DFT results

1. TiTa2Nb3C3 (R3): r²SCAN lattice constant a 5.384 Å, c lattice constant 14.87 Å